Compound & System & Method & Length of the shortest adsorbate-to-surface O-Hf bond [Å] & Largest Co-C bond length change upon adsorption [Å] & Largest C-O bond length change upon adsorption [Å] \\
\hline
dicobalt hexacarbonyl tert-butylacetylene adsorbed on hydroxylated monoclinic HfO2(-111), with 2.3 terminal OH and 2.3 bridging OH per nm² & coverage 0.76 per nm², intact & r2SCAN+rVV10 & 2.62 & 0.017 & 0.010 \\